HSE06 predicts that yttrium niobate (YNbO₄) [Cmmm, No. 65] has a formation energy of -3.21 eV per atom.
r2SCAN+SOC predicts that TaTiW₆ [Cmmm, No. 65] has a formation energy of -0.06 eV per atom.
SevenNet-l3i5 (machine-learned potential) predicts that VPd3Au2 [Cmmm] (remark: not the ground state) has a formation energy of -0.16 eV per atom.
r2SCAN predicts that indium germanate (In₂Ge₂O₇) [P2₁/c, No. 14] has a formation energy of -1.83 eV per atom.
PBEsol predicts that CaSc₂Pt₃ [P4/mmm, No. 123] has a formation energy of -1.11 eV per atom.
HSE06 predicts that Ag₂NiCu [P4/mmm, No. 123] (remark: doubtful: it includes the strain energy of another functional's geometry) has a formation energy of 0.23 eV per atom.
PBEsol gives Rb₅Li₃O₄ [P-43m, No. 215] a formation energy of -0.94 eV per atom.
r2SCAN gives SrZrN2 [R-3m] a formation energy of -1.61 eV per atom.
HSE06 predicts that Mg₂Rh [I4/mcm, No. 140] (remark: doubtful: it includes the strain energy of another functional's geometry) has a formation energy of -0.50 eV per atom.
HSE06 gives Ti₃RhPt₂ [P4/mmm, No. 123] (remark: doubtful: it includes the strain energy of another functional's geometry) a formation energy of -0.94 eV per atom.
r2SCAN gives LuZnPO [R-3m, No. 166] a formation energy of -2.03 eV per atom.
r2SCAN gives Zn₄SSeTe₂ [R3m, No. 160] a formation energy of -0.69 eV per atom.
r2SCAN gives ScCu₄Al [F-43m, No. 216] a formation energy of -0.32 eV per atom.
PET-OMAD-S (machine-learned potential) predicts that NbPd [P4/mmm, No. 123] has a formation energy of -0.33 eV per atom.
r2SCAN gives ZrRuIrSi₂ [I-4m2, No. 119] a formation energy of -0.95 eV per atom.
SevenNet-0 (machine-learned potential) predicts that Nb3Al5 [Cmmm] (remark: doubtful: it relaxed to a cell whose proportions differ from the given one's by over 8%) has a formation energy of -0.41 eV per atom.
HSE06 gives Ti2CGe [R3m] (remark: doubtful: it includes the strain energy of another functional's geometry) a formation energy of -0.90 eV per atom.
HSE06 predicts that CrWMo₂Pt₈ [I4/mmm, No. 139] has a formation energy of -0.33 eV per atom.
mBEEF gives BaPd₂Al [P6₃/mmc, No. 194] a formation energy of -0.83 eV per atom.
SevenNet-l3i5 (machine-learned potential) predicts that La₃TaO₇ [C222₁, No. 20] has a formation energy of -3.39 eV per atom.
HSE06 predicts that Al₂InGaPSb₃ [Amm2, No. 38] has a formation energy of -0.23 eV per atom.
PET-OMat-S (machine-learned potential) predicts that Zr₂SSe₃ [C2/m, No. 12] (remark: doubtful: it includes the strain energy of another functional's geometry) has a formation energy of -1.40 eV per atom.
optB88-vdW predicts that Cs₂H₂FI₃ [Fmm2, No. 42] has a formation energy of -1.57 eV per atom.
WC gives Cd₂InPN₄ [Pmn2₁, No. 31] (remark: doubtful: it includes the strain energy of another functional's geometry) a formation energy of -0.28 eV per atom.